Calculated properties

cyclo[CH2CH2CHCHCH] adsorbed on Sc/Si-terminated ScSi(010) (axes c < a < b) by rev-vdW-DF2 => shortest bond from adsorbate C to surface Sc 2.44 Å, longest C-C bond length within the adsorbate 1.57 Å